First-principles data

ZrSn4S2Se8 (P3m1, trigonal), neutral Se_Sn defect (site 1 of 4), 45 atoms per supercell, pure elements as reference
functional: rVV10
formation enthalpy: 1.64 eV

MgPb7Se8 (P-1), neutral Pb-on-Se antisite (site 3 of 4), 32-atom cell, from the pure elements
functional: r²SCAN+rVV10
remark: doubtful: it includes the strain energy of another functional's geometry
formation enthalpy: 3.29 eV

Ca2BiO4 (Fd-3m, cubic), neutral v_Ca defect, 56 atoms per supercell, pure elements as reference
functional: DFT-HSE06
remark: doubtful: it includes the strain energy of another functional's geometry
formation enthalpy: 5.22 eV

Ti4TaAl5 (P2/m, monoclinic), neutral v_Al defect (site 1 of 3), 30 atoms per supercell, pure elements as reference
functional: r²SCAN+SOC
remark: doubtful: it includes the strain energy of another functional's geometry
formation enthalpy: 3.09 eV

LaAl2Si2 (P-3m1, trigonal), neutral v_La defect, 45 atoms per supercell, pure elements as reference
functional: r²SCAN+SOC
remark: doubtful: it includes the strain energy of another functional's geometry
formation enthalpy: 3.37 eV

MgMo2Si2 (P4/mbm, tetragonal), neutral Mg_Mo defect, 30 atoms per supercell, pure elements as reference
functional: DFT (LDA)
remark: doubtful: it includes the strain energy of another functional's geometry
formation enthalpy: 1.84 eV

Ca3Au4Zn7 (P-1, triclinic), neutral Zn_Au defect (5-fold site), 28 atoms per supercell, pure elements as reference
functional: DFT-PBEsol
formation enthalpy: 0.93 eV

In7NP6 (Imm2, orthorhombic), neutral P_In defect (site 4 of 4), 28 atoms per supercell, pure elements as reference
functional: mBEEF
remark: doubtful: it includes the strain energy of another functional's geometry
formation enthalpy: 1.62 eV

HfIr2Zn (Fm-3m, cubic), neutral v_Ir defect, 32 atoms per supercell, pure elements as reference
functional: mBEEF
remark: doubtful: it includes the strain energy of another functional's geometry
formation enthalpy: 1.81 eV

Y4AlCl5 (P-1, triclinic), neutral v_Y defect (next to 2 Al and 4 Cl), 30 atoms per supercell, pure elements as reference
functional: DFT-r2SCAN
formation enthalpy: 0.77 eV

ZrSi2C3 (Pmm2, orthorhombic), neutral C_Si defect (site 3 of 3), 24 atoms per supercell, pure elements as reference
functional: DFT-HSE06
remark: doubtful: it includes the strain energy of another functional's geometry
formation enthalpy: 5.43 eV

ZrNi2Zn3 (P6/mmm, hexagonal), neutral Zr_Zn defect, 36 atoms per supercell, pure elements as reference
functional: DFT-HSE06
remark: doubtful: it includes the strain energy of another functional's geometry
formation enthalpy: -0.32 eV

In7AlAs3Sb5 (P3m1, trigonal), neutral v_Sb defect (site 5 of 5), 48 atoms per supercell, pure elements as reference
functional: DFT-PBEsol
remark: doubtful
formation enthalpy: 1.74 eV

V2MoAu (P4/mmm, tetragonal), neutral antisite vanadium on the Au sublattice, 32 atoms per supercell, pure elements as reference
functional: r²SCAN+D3(BJ)-ATM
formation enthalpy: -0.02 eV

Mg2Sc6N (Fm-3m, cubic), neutral Mg_Sc defect, 36 atoms per supercell, pure elements as reference
functional: SevenNet-0 (machine-learned potential)
formation enthalpy: 0.06 eV

AgSnSb (F-43m, cubic), neutral v_Sb defect, 24 atoms per supercell, pure elements as reference
functional: WC
formation enthalpy: 1.00 eV